DFT results

Within GFN1-xTB (tight binding), tetragonal In7P5As2 (I-4m2) (ε_biax = +1.5% in the (100) plane) is found to have a total energy per atom referenced to zero strain of 3.725 meV/atom and a mean in-plane stress (negative in compression) of 1.500 GPa. CsK2I3 (P-3m1) was studied in evGW@r2SCAN, where its theoretical band gap equals 7.09 eV. Within PBEsol+DMFT, tetragonal Ti5MoRu4 (P4/mmm) is found to have a largest screened d-shell local moment in the paramagnetic phase of 0.185 Bohr magnetons, a highest instantaneous on-site magnetic moment of the d electrons of 1.774 Bohr magnetons and a quasiparticle mass enhancement 1/Z of 1.135. rhombohedral La3Pt7Pd2 (R-3m) was studied in GGA-PBEsol, where its heat of formation equals -0.91 eV atom⁻¹. Within GGA-PBEsol, K2AlGaS4 (C2) (on the lattice of Rb2AlGaS4) (remark: doubtful) is found to have a m_h* (harmonic average over directions) of 2.067 m0. CrRh3 (Pmmn) was studied in GGA-PBEsol, where its volume equals 12.9 A^3/atom. orthorhombic Pd4InSn2Sb (Pmm2) (same cell size and shape as Ni4InSn2Sb) was studied in PET-OMat-S (machine-learned potential), where its arithmetic mean of the Voigt and Reuss shear moduli equals 24.68 GPa, its isotropic Young's modulus in the Voigt–Reuss–Hill (VRH) scheme equals 71.02 GPa, its ν_VRH equals 0.439, its polycrystalline longitudinal sound velocity equals 4.488 km s⁻¹, its speed of sound (shear waves, polycrystal) equals 1.485 km s⁻¹ and its θ_D from the mean sound velocity equals 196.9 K. Within GGA-PBEsol, TiCu3 (Pm-3m) is found to have a theoretical band gap of 0.00 eV. tetragonal Hf4CuAl (P4/mmm) was studied in PET-OMat-S (machine-learned potential), where its heat of formation equals -0.20 eV atom⁻¹. Within rVV10, triclinic C12H4F4Cl2O2 (P-1) (under an applied pressure of 4 GPa) is found to have a theoretical minimum direct band gap of 1.011 eV. Ag2AuAl (P4/mmm) was studied in GGA-PBEsol, where its B_0 equals 128 GPa. Within r2SCANh+SOC, trigonal CaSn2S3 (P-3m1) (under an applied pressure of 3 GPa) is found to have a theoretical band gap of 0.85 eV.